{"compound": "TaNiGe", "space_group": "No. 129", "method": "r2SCAN", "CIELAB lightness L*": 76, "CIE a*": 1, "CIE 1976 b* coordinate": -1, "C* value in CIELAB color space": 1}